Calculated properties

LiLuHg₂ (Fm3̄m) / DFT (r2SCAN) / average volume per atom: 21 Å3/atom
CsTaS3 (Cmc21) / r²SCAN+rVV10 / average volume per atom: 28 Å3/atom
Sr₂AgBiS₄ (Cmmm) / DFT (r2SCAN) / average volume per atom: 25 Å3/atom
KMo₃S₃ (P6₃/m) / r²SCAN+rVV10 / average volume per atom: 21 Å3/atom